Calculated properties

| Formula | System | Method | Remark | Result |
|---|---|---|---|---|
| α-cristobalite SiO2(101) with a single-silanol density of 4.9 nm⁻² | band of the Hf-O stretch of OH bonded to Hf and O (mixed with the skeletal bend at O bonded to Hf and O; one mode per cell) at the reacting site after the step O-HfCl3* + H2O2 → O-HfCl2(OOH)* + HCl (earlier: HfCl4 binds at O-H and loses Cl as HCl), cell area 1.6 nm² | GGA-PBEsol | not checked against measurements; the product may have lower forms; less sure, as it couples to atoms that were held; rough, from few k-points | IR intensity per cell summed over both in-plane directions 49 km/mol |
| Si(111) surface with all other sites capped by H | band of the antisymmetric Ge-H stretch of GeH3 bonded to Si (2 modes per cell) at the reacting site after the step GeH4(g) → GeH3* + H* (at two neighbouring top atoms (bare Si and bare Si)), cell area 1.2 nm² | r²SCAN+rVV10 | not checked against measurements; the product may have lower forms | IR intensity per cell with the field normal to the surface 2.1 km/mol |